First-principles data

post-perovskite CaSnO₃ (+2% [100] uniaxial strain, lateral dimensions fixed) was studied in r²SCAN+D3(BJ)-ATM, where its lowest q = 0 optical phonon frequency ν_opt (minus sign if imaginary) equals 88.17 1/cm, its average high-frequency dielectric constant equals 3.956 and its long-wavelength refractive index n∞ averaged over polarisation directions equals 1.989.

cubic MgRhCuGa (F-43m) was studied in DFT-r2SCAN, where its V/N equals 13.9 Å3/atom.

Within r²SCAN+SOC, ZrPd6Sb (P4/mmm) is found to have a V/N of 16.1 Å3/atom.

cubic Ti₂WNi (Fm-3m) (+1.5% [001] uniaxial strain, lateral dimensions fixed) was studied in DFT-PBEsol, where its average DOS within approximately ±0.2 eV of the Fermi level equals 0.504 states/eV per atom, its average electron speed at the Fermi level equals 3.050 10⁵ m/s, its elastic strain energy equals 2.971 meV per atom and its tension-positive uniaxial stress equals 4.322 GPa.

Within DFT-PBEsol, tetragonal BaCa₂Al (P4/mmm) is found to have a C13 of 12.39 GPa, a C33 of 33.74 GPa, a C44 of 13.26 GPa, a Drude plasma energy ħω_p averaged over directions of 3.560 eV, a free-carrier plasma energy in the ab plane of 3.792 eV and a Drude plasma energy ħω_p along the c axis of 3.042 eV.

Within DFT-HSE06, tetragonal Pt₂Cu₂Al (I4/mmm) (in the unit cell of Co₂Cu₂Al) is found to have an average DOS within approximately ±0.2 eV of the Fermi level of 0.284 states/eV per atom.

Within DFT-r2SCAN, TaVGa (Imma) (-1% biaxial strain in the (100) plane) is found to have an average DOS within approximately ±0.2 eV of the Fermi level of 0.662 states/eV per atom, an elastic strain energy of 3.359 meV per atom and a mean in-plane stress σ∥ (positive = tensile) of -3.698 GPa.

Within DFT-r2SCAN, tetragonal TaNb₂Mo₅ (I4/mmm) is found to have a calculated energy band gap of 0.00 eV.

Within mBEEF, tetragonal Cs₃AuBr₂ (I4/mmm) is found to have a formation energy from the elements of -1.55 eV per atom.

Within SCAN+rVV10, monoclinic BiSbSeTe₂ (P2/m) is found to have a formation energy from the elements of -0.19 eV per atom.

Within DFT-r2SCAN, tetragonal VMn₂ (I4/mmm) is found to have a mass density of 7.897 g cm⁻³, a nearest-neighbor distance averaged over all atoms of 2.440 angstrom, a cell length a of 2.824 angstrom, a c-axis lattice parameter of 8.484 angstrom and a mean distance d_avg of the 8 nearest atoms from the Mn site of 2.450 angstrom.

Zr2Fe2Al (Immm) (+3% uniaxial strain along [100]) was studied in DFT-PBEsol (remark: without LO-TO splitting), where its ω_max(Γ) equals 331 1/cm.

Within HLE16, monoclinic Cs₂KCo₃Se₆ (C2/m) ((100)-plane biaxial strain: +2.4%, cell clamped out of plane) is found to have a calculated minimum direct energy gap of 0.733 eV.

monoclinic AlB₅Sb₅As (Pm) was studied in PET-OMat-S (machine-learned potential), where its Debye temperature from elastic constants equals 423.6 K.

Within MACE-MPA-0 (machine-learned potential), MgInZr8Ag2 (I4/mmm) (remark: without LO-TO splitting) is found to have an ω_max(Γ) of 240 1/cm.

monoclinic Sr₆Ag₃AlSn₂ (C2) (+2% uniaxial deformation along [001]) was studied in SevenNet-0 (machine-learned potential), where its elastic strain energy equals 1.281 meV per atom and its tension-positive uniaxial stress equals 0.602 GPa.

Within SG4, trigonal SrAs₂O₆ (P-31m) is found to have a V/N of 12.6 Å3/atom.

tetragonal Ti₂Ni (I4/mmm) (in the unit cell of Ti₂Au) was studied in DFT-r2SCAN, where its average DOS within approximately ±0.2 eV of the Fermi level equals 0.989 states/eV per atom, its average electron speed at the Fermi level equals 2.912 10⁵ m/s, its Drude plasma energy ħω_p averaged over directions equals 4.071 eV, its free-carrier plasma energy in the ab plane equals 3.937 eV, its Drude plasma energy ħω_p along the c axis equals 4.328 eV and its mean ρ0 × λ over crystal directions equals 10.61 10⁻¹⁶ Ω m².

Within MVS, monoclinic I₃BrCl₄ (Pm) is found to have a directional harmonic mean hole mass ⟨1/mh*⟩⁻¹ of 1.685 mₑ.

Within WC, hexagonal ScPt₂In (P6₃/mmc) (remark: doubtful: it includes the strain energy of another functional's geometry) is found to have a formation energy from the elements of -0.89 eV per atom.

Zn6S2Te3Se (Cm) was studied in DFT-PBEsol, where its mean distance d_avg of the 4 nearest atoms from the Zn site equals 2.502 angstrom.

Within SOGGA, monoclinic KRbIn₂As₂O (Cm) is found to have a V/N of 26.0 Å3/atom.

Within DFT-HSE06, tetragonal LiIn₃Sb₂Te₂ (P-4m2) is found to have a calculated minimum direct energy gap of 0.894 eV.

Within MACE-MPA-0 (machine-learned potential), trigonal BGaAlP₃ (P3m1) is found to have a B0 of 92 GPa.

Within DFT-r2SCAN, TiGe (P4/mmm) (remark: doubtful) is found to have an average electron speed at the Fermi level of 4.064 10⁵ m/s.

Within mBEEF, rhombohedral NaAlS₂ (R-3m) is found to have a V/N of 17.7 Å3/atom.

hexagonal NaBC (P-6m2) was studied in DFT (LDA), where its directional harmonic mean hole mass ⟨1/mh*⟩⁻¹ equals 0.362 mₑ.

Within DFT-HSE06, rhombohedral ordered Sn₀.₄Ge₀.₆Se₀.₂Te₀.₈ (R3m) (-2.4% biaxial strain parallel to (11-20)) is found to have a calculated minimum direct energy gap of 0.550 eV.

α-GeTe (R3m) (+1% biaxial strain in the (0001) plane, other dimensions held) was studied in DFT-r2SCAN, where its elastic strain energy equals 1.907 meV per atom and its mean in-plane stress σ∥ (positive = tensile) equals 1.074 GPa.

TaVIr2O8 (Immm) was studied in HISS, where its average DOS within approximately ±0.4 eV of the Fermi level equals 0.098 states/eV per atom and its maximum site-projected spin moment equals 1.003 Bohr magnetons.

monoclinic BaSrZnTeO₆ (Cm) was studied in DFT-PBEsol, where its cell length a equals 9.814 angstrom, its unit-cell parameter b equals 5.678 angstrom, its c-axis lattice parameter equals 5.708 angstrom, its mass density equals 6.587 g cm⁻³, its nearest-neighbor distance averaged over all atoms equals 2.095 angstrom and its cell angle beta (conventional cell) equals 125.5 deg.

Within DFT-PBEsol, rhombohedral ordered Mg₀.₅Hg₀.₅S (R-3m) is found to have a directional harmonic mean hole mass ⟨1/mh*⟩⁻¹ of 0.942 mₑ, a C11 of 54.13 GPa, a C12 of 26.75 GPa, a C13 of 33.20 GPa and a C33 of 196.4 GPa.